formula  system  theory  remark  log10 of the rate constant of crossing the barrier in s⁻¹ (from the adsorbed state, 300 °C)  log10 of the rate constant of crossing the barrier in s⁻¹ (from the adsorbed state, 400 °C)
α-cristobalite SiO2(101) with 4.9 single silanols per nm²  reaction O-Sn(tBu)(NMe2)2* + H2O → O-Sn(tBu)(NMe2)(OH)* + HNMe2 (co-reactant's ligand exchange; following O-H* + Sn(tBu)(NMe2)3 → O-Sn(tBu)(NMe2)2* + HNMe2; the grafted Sn is bonded to one O of the surface), 1.63 nm² cell  transition-state theory on HSE06-D3(BJ)//r²SCAN+rVV10 with a CCSD(T) cluster correction  r2SCAN+rVV10 missed its lab check on barriers; the products lie above the transition state  8.5  9.0